DFT results

According to r2SCAN+U, KCaMoF₆ (P3̄1c) has an electron density of states mass of 0.39 m_e, an effective density of conduction states at 300 K of 6e+18 per cm³, a distance to the next conduction band of its spin of 0.79 eV, a distance to the conduction bottom of the other spin of 0.21 eV, a hole density of states mass of 24 m_e and an effective density of valence states at 300 K of 2.9e+21 per cm³.

According to DFT (r2SCAN), YNi₆P₄ (P6̄m2) has a field gradient Vzz (Y) of -4.73 ×10²¹ V/m² and a field gradient's asymmetry (Y) of 0.00.